cubic CuSn₂ [Fm3̄m, #225] by DFT-r2SCAN → lattice constant a 6.421 Å, ρ 7.552 g/cc, average nearest-neighbor distance ⟨dNN⟩ 2.780 Å, average distance from Sn to its 4 nearest neighbors 2.780 Å
cubic Te (tellurium) [Pm3̄m, #221], I at a substitutional site (ITe), on 1 of 64 sublattice sites by DFT-r2SCAN → lattice constant a 3.196 Å, average distance from the dopant site to its 6 nearest neighbors 3.363 Å, change in cell volume per atom 0.558 %
rhombohedral K₂Na₂HgAs₂ [R3̄m, #166] by DFT-HSE06 → lattice constant a 5.370 Å, unit cell dimension c 28.57 Å, ρ 3.315 g/cc, average nearest-neighbor distance ⟨dNN⟩ 2.915 Å, shortest interatomic distance 2.480 Å
hexagonal Au₅Ag [P6̄m2, #187], substitutional Pt impurity at the Ag site (PtAg), on 1 of 4 sublattice sites by DFT-r2SCAN → lattice constant a 2.866 Å, unit cell dimension c 14.74 Å, average distance from the dopant site to its 12 nearest neighbors 2.882 Å, change in cell volume per atom -0.485 %
Pt4Cu3 [I4/mmm] by DFT-r2SCAN → lattice constant a 2.745 Å, unit cell dimension c 25.45 Å
orthorhombic Fe₃Co₂Pt₂Ni₅ [Pmm2, #25] by DFT-r2SCAN → lattice constant a 3.593 Å, b lattice parameter 3.653 Å, unit cell dimension c 10.80 Å
monoclinic Au₃In₄ [C2/m, #12] by DFT-r2SCAN → lattice constant a 7.594 Å, b lattice parameter 4.454 Å, unit cell dimension c 9.809 Å
triclinic Zn₂BiVO₆ [P1̄, #2], substitutional P impurity at the O site (P_{O}) (site 1 of 6), on 1 of 24 sublattice sites by DFT-HSE06 → lattice constant a 5.888 Å, b lattice parameter 6.845 Å, unit cell dimension c 7.206 Å, mean separation between the doped site and its nearest neighbour (NN) 2.240 Å, change in cell volume per atom 4.953 %
tetragonal Fe₂Co₃Ni₃ [P4̄m2, #115], substitutional Cu impurity at the Fe site (CuFe) (next to 8 Co and 4 Ni), on 1 of 8 sublattice sites by DFT-PBEsol → lattice constant a 3.510 Å, unit cell dimension c 6.869 Å, average distance from the dopant site to its 12 nearest neighbors 2.471 Å, change in cell volume per atom -0.003 %
tetragonal Ti₂Al [I4/mmm, #139] by DFT-r2SCAN → lattice constant a 3.174 Å, unit cell dimension c 9.871 Å
monoclinic Ti₃NbCo₈ [Cm, #8] by DFT-r2SCAN → lattice constant a 8.086 Å, b lattice parameter 4.668 Å, unit cell dimension c 8.088 Å
cubic RuCuAl [F4̄3m, #216], substitutional Au impurity at the Ru site (AuRu), on 1 of 8 sublattice sites by DFT-PBEsol → lattice constant a 5.634 Å, average distance from the dopant site to its 4 nearest neighbors 2.481 Å, change in cell volume per atom 1.394 %
Y2GaSi2 [P4/mbm], Sn substituting for Ga, 1 in 6 by DFT-r2SCAN → lattice constant a 7.015 Å, unit cell dimension c 4.232 Å, average distance from the dopant site to its 4 nearest neighbors 2.878 Å, change in cell volume per atom 1.240 %
trigonal Hf₆CN [P3̄1c, #163] by DFT-r2SCAN → lattice constant a 5.606 Å, unit cell dimension c 10.43 Å
Sr2Ru2O7 [I41/amd] by DFT-PBEsol → lattice constant a 7.319 Å, unit cell dimension c 10.35 Å
rhombohedral CdAlSbSe [R3m, #160], substitutional Sn impurity at the Sb site (SnSb), on 1 of 16 sublattice sites by DFT-r2SCAN → lattice constant a 4.343 Å, unit cell dimension c 21.33 Å, average distance from the dopant site to its 4 nearest neighbors 2.666 Å, change in cell volume per atom 0.113 %